First-principles data

With r²SCAN, we obtain for a pair made of La at the Zr position and N at the O position in ordered Hf<sub>0.5</sub>Zr<sub>0.5</sub>O<sub>2</sub> (space group Pc, No. 7) (polar orthorhombic phase, Hf and Zr in alternate (001) planes, charge 0, on the O site with 2 Zr at 2.04 to 2.16 Å and 1 Hf at 2.13 Å, atom: Hf with 6 O at 2.00 to 2.25 Å and 1 N at 2.14 Å, 2.1 Å from the defect) a Hf Bader charge q (ground state) of 2.58 e and a change in Hf Bader charge relative to the perfect crystal of -0.08 e.
With r²SCAN, we obtain for a Hf atom (bonded to 6 O at 2.06 to 2.36 Å and 1 N at 2.51 Å; 2.6 Å from the defect's centre; 2.9 Å into the amorphous HfO2 from the electrode's outer plane) at H on O's site (1.9 Å into the amorphous HfO2 from the electrode's outer plane) in a stack of amorphous HfO2 between TaN(001) electrodes with 4.8 more O per nm² (remark: one small model of the interface; the stack has a lower, rebuilt form; includes a wider rearrangement of the stack; atoms move off their sites) a ground-state QTAIM charge of Hf of 2.69 e and an occupancy gain of the atom carrying the core hole (states within about ±1 eV of E<sub>F</sub>) of 0.33.
With r²SCAN on r²SCAN+rVV10 geometries, we obtain for a surface Hf atom (bonded to 6 O, and to N of the adsorbate; 1.5 Å below the adsorbate-free surface's top heavy atom; one of 2 alike) beside intact adsorbed Sn(NMe2)4 on HfO<sub>2</sub>(-111) (monoclinic, hydroxylated, 2.3 terminal OH nm⁻² + 2.3 bridging OH nm⁻²) (θ = 0.76 nm⁻²) (remark: at best metastable, as a reacted form is lower) a ground-state QTAIM charge of Hf of 2.65 e, a Bader charge of Hf with the core hole (hole charge included) of 2.78 e and a spread of the Hf 4f7/2 initial-state shifts across like atoms (highest minus lowest) of 0.18 eV.
Calculations on a Hf atom (bonded to 4 N, and to 2 Ge of the surface) of intact adsorbed Hf(NMe2)4 on (100)-oriented Si<sub>0.5</sub>Ge<sub>0.5</sub> with a bare surface (tilted dimers, p(2×2) superstructure) (θ = 0.82 nm⁻²) with r²SCAN on r²SCAN+rVV10 geometries (remark: one random arrangement of the alloy; a bond of the surface opens; less sure, as electrons probably drifted into a level that the hole pulls down) yield a Bader charge of Hf with the core hole (hole charge included) of 2.05 e and a Bader electrons gained by the adsorbate upon core-hole creation (overestimates the charge transfer) of 0.62.
Calculations on a Hf atom (bonded to 4 O, and to Mo of the surface) of intact adsorbed Hf(OtBu)4 on bare Mo(110) slab (θ = 0.65 nm⁻²) with r²SCAN on r²SCAN+rVV10 geometries yield a ground-state QTAIM charge of Hf of 2.09 e, a Bader charge of Hf with the core hole (hole charge included) of 1.75 e and a Bader electrons gained by the adsorbate upon core-hole creation (overestimates the charge transfer) of 1.20.
Calculations on Hf diffusion via vacancies in hexagonal Ti<sub>2</sub>AlC (titanium aluminum carbide) (space group P6<sub>3</sub>/mmc, No. 194) (replacing aluminum, with an aluminum-site vacancy as its partner) with r²SCAN yield a net Bader charge of the Hf atom in the transition state of -0.09 e, a μ(Hf) at the transition state of 0.33 Bohr magnetons, a V<sub>rel</sub> (saddle point) of 5.7 Å^3, a nearest hafnium-titanium distance at the transition state of 2.90 angstrom and a nearest hafnium-aluminum distance at the transition state of 3.04 angstrom.
Calculations on a Hf atom (in C6H18HfN3; bonded to 3 N, and to 3 N of the surface) of the adsorbed product of the step N-H* + Hf(NMe2)4 → N-Hf(NMe2)3* + HNMe2 on θ-TaN(0001), with a full layer of NH in the places of the next N (θ = 1.12 nm⁻²) with r²SCAN on r²SCAN+rVV10 geometries (remark: an idealized termination; the program warned about the relaxation's electronic state; the product may have lower forms) yield a ground-state QTAIM charge of Hf of 2.42 e, a Bader charge of Hf with the core hole (hole charge included) of 2.39 e and a Bader electrons gained by the adsorbate upon core-hole creation (overestimates the charge transfer) of 0.72.
With r²SCAN, we obtain for a Hf atom (bonded to 1 N at 2.06 Å and 5 O at 2.09 to 2.41 Å; bonded to the added N; 2.9 Å into the monoclinic HfO2(001) from the electrode's outer plane) at N on O's site (1.7 Å into the monoclinic HfO2(001) from the electrode's outer plane) in a stack of Ti<sub>3</sub>AlC(001)/monoclinic HfO<sub>2</sub>(001)/Ti<sub>3</sub>AlC(001) (remark: one small model of the interface; atoms move off their sites; the stack's own moments are left out) a ground-state QTAIM charge of Hf of 2.39 e and an occupancy gain of the atom carrying the core hole (states within about ±1 eV of E<sub>F</sub>) of 0.58.
Calculations on Hf substituted at the W position in non-crystalline W<sub>39</sub>Si<sub>23</sub>N<sub>38</sub> (mean across local environments, one per site) with r²SCAN (remark: a learned potential made the glass) yield a net Bader charge of Hf of 1.74 e, a volume enclosed by the zero-flux surfaces around Hf of 12.5 Å^3, a local magnetic moment of Hf of 0 Bohr magnetons and a minimum interatomic distance to Hf of 2.13 angstrom.